formula	space group	system	functional	remark	result
chlorine-on-oxygen substitutional defect in amorphous indium-gallium-zinc oxide (In:Ga:Zn molar ratio of 2:1:2)	-	host O site with Ga/Zn/Zn/In neighbours originally at 1.94/1.98/1.99/2.22 Å	HSE06	a learned potential made the glass; not checked against measurements; one site in one model	Fermi level, counted upwards from the conduction band minimum, at which the ion takes two electrons and parts into a neutral O vacancy and a distant ion (charge +1) 0.88 eV
amorphous ternary oxide containing gallium and zinc in a mole ratio of 5 to 1	-	O atom (bonded to 3 Ga and 1 Zn; 2.94 Å from the defect) at interstitial H (charge +1; as a hydroxyl; nearest metals Ga at 2.4 Å, Zn at 2.5 Å, Zn at 2.5 Å, Ga at 2.6 Å and Ga at 2.8 Å)	HSE06 on r2SCAN geometries	such values missed their lab check; a learned potential made the glass	¹⁷O quadrupole coupling C_Q (eQV_zz/h) -3.13 MHz
amorphous Ga2O3	-	O atom (bonded to 3 Ga; 3.84 Å from the defect) at interstitial H (charge -1; as H on metal; nearest metals Ga at 1.5 Å, Ga at 2.6 Å, Ga at 2.6 Å, Ga at 2.7 Å and Ga at 3.4 Å)	HSE06 on r2SCAN geometries	such values missed their lab check; a learned potential made the glass; usually not the lowest form at this charge	¹⁷O quadrupole coupling C_Q (eQV_zz/h) 6.02 MHz
rutile tin dioxide	-	Mn_Sn defect, charge -1, spin 2, about C2h symmetry, nucleus: Sn with 6 O at 2.04 to 2.08 Å, 3.69 Å from the atom with the most spin, mean of 4 alike	HSE06	the isotropic part lacks core polarization	A(¹¹⁹Sn) principal value (smallest in magnitude) -23.7 MHz; intermediate-magnitude principal component of the tin-119 hyperfine interaction -24.0 MHz; principal ¹¹⁹Sn hyperfine coupling constant of largest magnitude -26.9 MHz
a-SiO2 with a surface Si-CH3 concentration of 4.1 × 10¹⁴ cm⁻²	-	etch step (*O)2Si(CH3)2 + HF(g) + NH3(g) → (*O)2SiF(CH3) + CH4(g) + NH3(g) (HF replacing CH3, with NH3 as the proton's relay), cleavage of the 1.84 Å bond of the Si initially coordinated by O at 1.64 and 1.65 Å and C at 1.84 and 1.85 Å, cell area 1.45 nm²	transition-state theory on HSE06-D3(BJ)//r2SCAN+rVV10 with a ωB97M-V cluster correction	r2SCAN+rVV10 missed its lab check on barriers; a higher saddle may lie on the way; may include the release of crowding strain; one patch of a glass that a learned potential made; one site of one small amorphous model	log10 of the forward rate constant (s⁻¹) at 25 °C, starting from the adsorbed reactant -16.0; log10 of the forward rate constant (s⁻¹) at 250 °C, starting from the adsorbed reactant -4.3; log10 of the forward rate constant (s⁻¹) at 600 °C, starting from the adsorbed reactant 1.9
t-ZrO2:Nd (P42/nmc) with 6.25% Nd on the cation sublattice and 1.56% charge-compensating V_O on the O sublattice	-	Zr30Nd2O63 SQS supercell, one configuration, matched to the polar phase's (111) plane at -2% biaxial strain, own lowest-energy orientation	PBEsol	not checked against measurements; the tetragonal cell is distorted, and is tetragonal only on average	one third of the trace of the optical dielectric tensor 5.51
decomposition of adsorbed HCOOH to adsorbed HCO and adsorbed OH on Mo(321) with 6.3 preadsorbed Br atoms per nm²	-	in-plane cell area 1.11 nm²	harmonic transition-state theory on r2SCAN+rVV10//rev-vdW-DF2	the same calculation in rev-vdW-DF2 missed its lab check on clean surfaces' barriers	log₁₀ of the forward rate constant kf (s⁻¹) at 200 °C 10.5; log₁₀ of the forward rate constant kf (s⁻¹) at 300 °C 10.9; log₁₀ of the forward rate constant kf (s⁻¹) at 400 °C 11.2; 300 °C reverse rate constant per site at unit coverages, log10(k/s⁻¹) -4.0
GeSe in non-crystalline form	-	reaction Ge-Ge + H2O → Ge-OH + H-Ge of one molecule with one Ge-Ge bond, at one 2.59 Å bond picked for a low transition state and for a low product, with the attacked Ge bonded to 2 Se and 1 Ge, and the leaving Ge to 3 Se and 1 Ge at angles of 107°, 116° and 122° to the bond, before the molecule comes	r2SCAN+rVV10	a learned potential made the glass	Bader charge on the attacked Ge atom 0.52 e; AIM charge on the departing germanium atom 0.66 e
cubic ruthenium monosilicide	Pm-3m	yttrium diffusion via vacancies, Ru-site substitutional–vacancy pair, vacancy also on the Ru site	optB86b-vdW on r2SCAN geometries	not checked against measurements; may not be converged with the cell's size; the host rearranges differently round the pair and the lone vacancy	vacancy–solute binding energy, positive for attraction 0.49 eV
chlorine-terminated Si0.5Ge0.5 (100) in the 2×1 reconstruction with singly capped dimer atoms	-	one impact of a neutral 50 eV Ar atom, incident along the surface normal, aim point 0.1 Å from the topmost Si, trajectory 0.64 Å from Cl (1.9 Å above the top) and 0.10 Å from a top Si, T = 0 K, depth measured down from the topmost host atom (negative above)	r2SCAN molecular dynamics	the slab is thin for this impact; one trajectory, not a mean	depth of the projectile at t = 0.8 fs -5.56 Å; depth of the projectile at t = 5 fs -4.91 Å; depth of the projectile at t = 9.2 fs -4.26 Å; depth of the projectile at t = 13.5 fs -3.61 Å; depth of the projectile at t = 18.5 fs -2.98 Å; depth of the projectile at t = 26 fs -2.45 Å
hexagonal silicon carbide	P6_3mc	tin on the silicon sublattice at the Si core of a vacancy-type Frank partial, 4H polytype, b = 1/4[0001], ξ along ⟨11-20⟩, faulted (0001) plane, lowest-energy core among those searched, 12.3 Å line length per defect	r2SCAN	-	shortest interatomic distance from Sn in the bulk crystal (charge state 0) 2.09 Å; Lowdin charge of Sn, bulk defect in charge state 0 1.09 e; relaxation volume in the bulk, charge state 0 9.6 Å3
P21/c HfO2 co-doped with 6.25% Y on the cation sublattice and 3.12% H on the anion sublattice	-	unstressed, disorder represented by a single Hf30Y2O62H2 quasirandom cell	HSE06 on r2SCAN+rVV10 geometries	not checked against measurements	HOMO offset relative to the polar orthorhombic Pca2_1 phase, with levels aligned at the anions 0.01 eV; lowest unoccupied level relative to that of the polar Pca21 phase, aligned at the anions -0.12 eV